DFT results

1. *Si$_2$H$_6$ + *Cl → *SiH$_3$SiH$_2$ + *HCl on Cu(111): RPBE//rev-vdW-DF2 (remark: an adsorbate has partly split) activation barrier from the separately adsorbed reactants 1.06 eV
2. reaction tmeda* + O* → CH3N(CH3)CH2CHN(CH3)CH3* + OH* on Co(0001), tmeda: tetramethylethylenediamine: optB88-vdW//rev-vdW-DF2 (remark: the same calculation in rev-vdW-DF2 missed its lab check; a lower path, on which other bonds change too, may exist) activation barrier from the separately adsorbed reactants 1.46 eV
3. reaction Ir(Me-amd)* + O* → Ir* + CH3NC(CH3)(O)NCH3* on Ir(111), Me-amd: N,N'-dimethylacetamidinate: RPBE//rev-vdW-DF2 (remark: the saddle is only one stage's, and another may be higher; DFT didn't follow the whole path) activation barrier from the separately adsorbed reactants 2.36 eV
4. reaction TiCp2* + H* → Ti(Cp)* + CpH* on Al-terminated Al3Ti(110): optB88-vdW//rev-vdW-DF2 (remark: the same calculation in rev-vdW-DF2 missed its lab check; a bond is so stretched that an adsorbate may be little more than its pieces; a lower path, on which other bonds change too, may exist; the barrier may be far too high, as the path may not begin at the reactant's lowest pose; the path may not begin at the reactant's pose; DFT didn't follow the whole path) activation barrier from the separately adsorbed reactants 0.75 eV
5. reaction ZrCl2* + H* → ZrCl* + HCl* on Si-terminated ZrSi2(021) (axes c < a < b): r²SCAN+rVV10//rev-vdW-DF2 (remark: the same calculation in rev-vdW-DF2 missed its lab check; the top lies below the separated reactants or products) activation barrier from the separately adsorbed reactants 2.19 eV
6. the reaction Si3H8* + F* → SiH3SiH2SiH2* + HF* on Si-terminated tetragonal WSi2(112): rev-vdW-DF2 (remark: this method missed its lab check) activation barrier from the separately adsorbed reactants 1.91 eV
7. PtCl2(CO)2_ads + SiCl3_ads → PtCl(CO)2_ads + SiCl4_ads over PtSi(011) with Si termination (cell axes b < a < c): rev-vdW-DF2 (remark: this method missed its lab check; a pose with a barely broken bond is lower; further bonds break past the saddle) activation barrier from the separately adsorbed reactants 0.47 eV
8. the reaction MoF5* + SiH3* → MoF4* + SiH3F* on Si-terminated hexagonal MoSi2(10-11): optB88-vdW//rev-vdW-DF2 (remark: the same calculation in rev-vdW-DF2 missed its lab check; the surface itself rearranges; the barrier may be too low, as DFT didn't follow the whole path) activation barrier from the separately adsorbed reactants 0.91 eV
9. reaction H2* + Cl* → HCl* + H* on Si/Ti-terminated C54-TiSi2(131) (axes a < b < c): rev-vdW-DF2 (remark: this method missed its lab check; freeing the products takes more than this barrier; a reactant or product has no intact minimum) activation barrier from the separately adsorbed reactants 1.54 eV
10. *CH$_2$C(CH)CH$_2$ + *O → *CH$_2$C(C)CH$_2$ + *OH on Mo(111): optB88-vdW//rev-vdW-DF2 (remark: the same calculation in rev-vdW-DF2 missed its lab check) activation barrier from the separately adsorbed reactants 0.94 eV
11. *N$_2$H$_4$ + *F → *NH$_2$NH + *HF on Ru(0001): r²SCAN+rVV10//rev-vdW-DF2 (remark: the same calculation in rev-vdW-DF2 missed its lab check; a lower minimum lies just before the saddle) activation barrier from the separately adsorbed reactants 0.55 eV
12. surface reaction AlH$_3$Cl* + ScCl$_2$* ⟶ AlH$_2$Cl* + ScHCl$_2$* on the Al/Sc-terminated Al$_3$Sc(111) slab: RPBE//rev-vdW-DF2 (remark: the barrier may be too low, as DFT didn't follow the whole path; a lower minimum lies just before the saddle; the top lies below the separated reactants or products) activation barrier from the separately adsorbed reactants -0.44 eV
13. surface reaction NH$_3$(ads) + I(ads) → NH$_2$(ads) + HI(ads) on Mo/N-terminated β-Mo$_2$N(001): rev-vdW-DF2 (remark: this method missed its lab check; the program warned about an electronic state) activation barrier from the separately adsorbed reactants 2.42 eV
14. *CH$_2$CH(C)O + *O → *CHCH(C)O + *OH on Rh(211): optB88-vdW//rev-vdW-DF2 (remark: the same calculation in rev-vdW-DF2 missed its lab check) activation barrier from the separately adsorbed reactants 1.66 eV
15. Ta(NH)F* + H* → Ta(NH)* + HF* on the N-terminated ε-TaN(10-11) surface: RPBE//rev-vdW-DF2 (remark: a reactant or product has no intact minimum) activation barrier from the separately adsorbed reactants 3.67 eV
16. Al(C$_2$H$_5$)* + H* → Al* + C$_2$H$_6$* on Al/Ni-terminated NiAl(110): rev-vdW-DF2 (remark: this method missed its lab check) activation barrier from the separately adsorbed reactants 1.71 eV